Computed values

Formula; System; Theory; Nearest-neighbor Bi-O distance (charge state +1) [angstrom]; Magnitude of the Bi displacement from its lattice site for defect charge +1 [angstrom]; Nearest-neighbor Bi-O distance (charge state -1) [angstrom]; Magnitude of the Bi displacement from its lattice site for defect charge -1 [angstrom]
tetragonal lead titanate; Bi-on-Ti substitution (Bi_Ti); HSE06; 1.99; 0.15; 2.17; 0.16